Crystal & Space group & System & Functional & Result \\
\hline
alpha-Hg₃S₂Cl₂ & I2₁3 & 300 K & r²SCAN+rVV10 & lattice thermal conductivity 0.84 W/(m K); isotopically pure lattice thermal conductivity 0.84 W/(m K); lattice thermal conductivity in 100 nm grains 0.63 W/(m K); lattice thermal diffusivity 0.55 mm²/s; isochoric heat capacity 1.53 MJ/(m³ K); heat capacity weighted anharmonic linewidth percent of frequency 4.4 \\
InZnAsTe & R3m & - & r²SCAN+rVV10 and r²SCAN & electron Frohlich coupling 0.113; electron polaron binding 2.9 meV; electron polaron mass 0.055 m_e; hole Frohlich coupling 0.366; hole polaron binding 9.4 meV; hole polaron mass 0.55 m_e \\